{"compound": "CaAl2Si2", "space_group": "P63/mmc", "method": "r2SCAN", "hyperbolic spectral bandwidth Δ(ħω) [eV]": 0.00, "⟨ε2^inter⟩ (800–2500 nm)": 3.1}
{"compound": "PdCu3Zn4", "space_group": "I4/mmm", "method": "r2SCAN", "hyperbolic spectral bandwidth Δ(ħω) [eV]": 0.00, "⟨ε2^inter⟩ (800–2500 nm)": 40}
{"compound": "Sc2Au2Zn", "space_group": "P4/mbm", "method": "r2SCAN", "hyperbolic spectral bandwidth Δ(ħω) [eV]": 0.00, "⟨ε2^inter⟩ (800–2500 nm)": 33}
{"compound": "Pt3Ge", "space_group": "Cmcm", "method": "r2SCAN", "hyperbolic spectral bandwidth Δ(ħω) [eV]": 0.00, "⟨ε2^inter⟩ (800–2500 nm)": 52}
{"compound": "LaMg6Zn6", "space_group": "Immm", "method": "r2SCAN", "hyperbolic spectral bandwidth Δ(ħω) [eV]": 0.00, "⟨ε2^inter⟩ (800–2500 nm)": 62}
{"compound": "Ti5Ga4", "space_group": "P63/mcm", "method": "r2SCAN", "hyperbolic spectral bandwidth Δ(ħω) [eV]": 0.00, "⟨ε2^inter⟩ (800–2500 nm)": 35}
{"compound": "Cu6AlSi", "space_group": "P4/mmm", "method": "r2SCAN", "hyperbolic spectral bandwidth Δ(ħω) [eV]": 0.00, "⟨ε2^inter⟩ (800–2500 nm)": 22}
{"compound": "Mg13Ga3", "space_group": "Amm2", "method": "r2SCAN", "hyperbolic spectral bandwidth Δ(ħω) [eV]": 0.00, "⟨ε2^inter⟩ (800–2500 nm)": 91}